First-principles data

- LuH3 [P6_3/mmc]: r²SCAN+rVV10, from the optical spectrum plasma energy of the free electrons 2.36 eV
- BaAl2Te4 [I422]: DFT-r2SCAN electronic permittivity 6.24
- BaPt2 [P6/mmm]: r²SCAN+rVV10 net magnetic moment 0.0 μB per atom
- Na3AsS3 [R3c]: DFT-r2SCAN (remark: without LO-TO splitting) highest zone-center phonon frequency 365 cm⁻¹
- B2 MgAg: DFT-r2SCAN net magnetic moment 0.0 μB per atom
- Sr3Ga2N4 [Pnna]: DFT-HSE06 calculated band gap 2.8 eV
- KCrO2 [R-3m]: r²SCAN+U+rVV10 holes' least distance to the next band, among the states near their edge 0.01 eV, hole mass in the lightest direction 3.61 mₑ, hole mass in the heaviest direction 19.34 mₑ, holes' distance to the next band at their edge 0.15 eV
- LuMgIn2 [Cmcm]: DFT-r2SCAN density 7.68 g/cm³, energy above competing phases 57 meV/atom, cohesive energy 3.09 eV/atom, states at Fermi level 0.35 per eV per atom
- PbNbO3 [Pm-3m]: DFT-r2SCAN volume 13 Å³ per atom
- Sr3Bi4I2 [I4/mmm]: DFT-r2SCAN least plasma energy over polarisations 0.26 eV, share of sunlight that a flat surface absorbs 37 %, plasmonic quality −ε1/ε2 at 633 nm 3.33, reflectance at 633 nm 70 %, transmittance of daylight through a film 10 nm thick 85 %
- Pt2CuGa [Cmmm]: DFT-r2SCAN volume 14 Å³ per atom
- Li6TiSi2O9 [Cmc2_1]: an optimally tuned hybrid (PBE-based) tuned share of exact exchange at short range 27.7 %, spread of the Wannier function that it's tuned on 1.00 Å²
- DyOsB2 [Pnma]: DFT-r2SCAN volume 12 Å³ per atom
- Pt2TlSb [P-6m2]: DFT-r2SCAN volume 21 Å³ per atom
- BaAuSi [P6_3/mmc]: DFT-PBEsol phonon-limited resistivity at 300 K along the best direction 25.86 μΩ cm, ratio of the highest to the lowest resistivity by direction 7.03, phonon-limited resistivity at 77 K by Ziman's formula 6.63 μΩ cm, rise of the phonon-limited resistivity with temperature at 300 K 0.36 % per K, Drude lifetime of the electrons at 300 K 6.4 fs, plasma energy in PBEsol 4.58 eV
- Sr3Sc2O5I2 [Cmcm]: r²SCAN+rVV10 volume 20 Å³ per atom
- CaBePH [P4/nmm]: a calculation of effective masses (r²SCAN on HSE06's structure, without spin-orbit coupling) (remark: or more) hole mass in the heaviest direction 50 mₑ
- MoOF4 [I4]: r²SCAN+D4 density 3.80 g/cm³, energy above competing phases -36 meV/atom
- PtInGa [P4/nmm]: DFT-r2SCAN formation energy -0.6 eV per atom
- SrBiO3 [R3]: r²SCAN, of the electrons alone, at long wavelengths refractive index 2.656, birefringence 0.059
- NaPb2BiS4 [P4/nmm]: DFT-HSE06 calculated band gap 0.0 eV
- PdPtSn2 [P-3m1]: DFT-r2SCAN phonon-limited resistivity at 300 K along the best direction in r2SCAN 7.14 μΩ cm, ratio of the highest to the lowest resistivity by direction in r2SCAN 2.67, phonon-limited resistivity at 77 K by Ziman's formula in r2SCAN 1.85 μΩ cm, rise of the phonon-limited resistivity with temperature at 300 K in r2SCAN 0.35 % per K, Drude lifetime of the electrons at 300 K 10.4 fs, plasma energy in r2SCAN 7.22 eV
- Sb2(AsO4)(PO4) [P2_1/m]: DFT-r2SCAN density 4.50 g/cm³, energy above competing phases 18 meV/atom, cohesive energy 4.53 eV/atom
- BaMg2Se3 [Cmc2_1]: DFT-r2SCAN density 3.72 g/cm³, energy above competing phases 72 meV/atom, cohesive energy 3.88 eV/atom
- SnBrF [Pnma]: DD-RSH-CAM with spin-orbit coupling calculated excess of the least direct gap over the band gap by DD-RSH-CAM 0.04 eV
- tetragonal BaSnF4: r²SCAN+rVV10 volume 17 Å³ per atom
- Li2Ti4N5 [P-3m1]: DFT-r2SCAN density 4.56 g/cm³, energy above competing phases 26 meV/atom, cohesive energy 5.78 eV/atom, states at Fermi level 0.26 per eV per atom
- HfRhGe [P-62m]: DFT-PBEsol formation energy -0.9 eV per atom
- InSn [R-3m]: DFT-r2SCAN density 7.21 g/cm³, energy above competing phases 121 meV/atom, cohesive energy 2.71 eV/atom, states at Fermi level 0.49 per eV per atom
- MgRhTe [F-43m]: r²SCAN with the coupling to phonons Sommerfeld coefficient γ in r2SCAN 5.04 mJ/(mol K²)
- HfNiP [P-6m2]: DFT-r2SCAN volume 14 Å³ per atom
- Pb5Bi2O4F8 [I4/mmm]: DD-r²SCANH with spin-orbit coupling calculated band gap 3.9 eV